r²SCAN+rVV10 gives the reaction O-H* + Mo(NMe2)4 → O-Mo(NMe2)3* + HNMe2 (Mo(NMe2)4 = tetrakis(dimethylamido)molybdenum) on amorphous HfO2 with 6.7 OH per nm² (1.19 nm² cell) (remark: this method missed its lab check on barriers; a spin crossing wasn't calculated; its electronic state is in doubt; one patch of a glass that a learned potential made; the path was followed in a higher electronic state) a ΔE$_{TS}$ (vs. separated reactants) of -1.36 eV.
rev-vdW-DF2//r²SCAN+rVV10 predicts that the reaction [C6H6N]* + ZrCl4 → Cl* + [C6H6N]ZrCl3* at a full inhibitor layer of aniline (bound by aniline → C6H6N* + ½ H2; 2.7 per nm²) on bare W(110) (1.48 nm² cell) (remark: not checked against measurements; from a constrained structure, not a true saddle) has a ΔE$_{TS}$ (vs. separated reactants) of -0.64 eV.
HSE06-D3(BJ)//r²SCAN+rVV10 predicts that the reaction O-H* + HfCl4 → O-HfCl3* + HCl at a full inhibitor layer of (dimethylamino)trimethylsilane (bound by SiMe3(NMe2) + H* → SiC3H9* + C2H7N; 2.5 per nm²), less one molecule per cell, on α-cristobalite SiO2(101) with 4.9 single silanols per nm² (1.63 nm² cell) (remark: not checked against measurements; from a constrained structure, not a true saddle) has a ΔE$_{TS}$ (vs. separated reactants) of -0.54 eV, a transition-state energy relative to the adsorbed state of 0.69 eV and a transition-state destabilization by the inhibitor (positive if raised), inhibited minus uninhibited surface at their respective best sites of 0.37 eV.
r²SCAN+rVV10 gives the reaction [C6H6N]* + Ir(MeCp)(chd) → MeCp* + [C6H6N]Ir(chd) (Ir(MeCp)(chd) = (1,3-cyclohexadiene)(methylcyclopentadienyl)iridium) at a full inhibitor layer of aniline (bound by aniline → C6H6N* + ½ H2; 5.4 per nm²), less one molecule per cell, on bare Cu(111) (1.48 nm² cell) (remark: not checked against measurements; an inhibitor lifts off the surface, over an unknown barrier; from a constrained structure, not a true saddle; includes a rearrangement of the surface; the products lie above the transition state; the top may be a constrained point on the way into the layer) a ΔE$_{TS}$ (vs. separated reactants) of 1.93 eV.